Simulation summary

[hybrid DFT (HSE06)] missing O atom with H added, near the boundary of amorphous SiO2 on amorphous InGaZnO4, at a depth of 1.5 Å in amorphous SiO2 from interface 2 (remark: one site in one model; shallow levels aren't counted; the passivant doesn't stay bonded at the defect; includes a wider rearrangement of the stack): stable charge across the gap of amorphous InGaZnO4 = 3 e